crystal & space group & case & functional & N(E) within ~0.4 eV of EF [states/eV per atom] \\
\hline
Nb2WSi3C6 & P3m1 & neutral Nb-on-W antisite, 48-atom cell & r²SCAN+SOC & 0.237 \\
Cu2SnTe3 & Cm & - & GGA-PBEsol & 0.228 \\
orthorhombic Ba₃Ge₂Si₂ & No. 71 & - & optB88-vdW & 0.539 \\
YPd8Cu4 & C2/m & neutral Pd vacancy (14-fold site), 26-atom cell & r²SCAN+D3(BJ) & 0.726 \\